{"formula": "CoCuSn2", "sg": "P-3m1", "case": "(10-10) surface, 3.4 Å film", "xc": "PBE", "computed energy gap [eV]": 0.00}
{"formula": "3C-silicon carbide", "case": "(110) slab, 7.7 Å thick hydrogen-passivated film", "expt.": "bulk SiC (3C, F-43m): band gap 2.2 eV (298 K)", "xc": "GLLB-SC", "computed energy gap [eV]": 3.53}